First-principles data

According to GGA-PBEsol, WRuSi [F-43m] has a density of states within about 0.2 eV of the Fermi energy of 0.135 states/eV per atom, an arithmetic mean of the Voigt and Reuss shear moduli of 85.66 GPa, a Hill-averaged Young's modulus of 230.0 GPa, an elastic tensor component C11 of 324.6 GPa, an elastic tensor component C12 of 203.0 GPa and an elastic tensor component C44 of 107.8 GPa.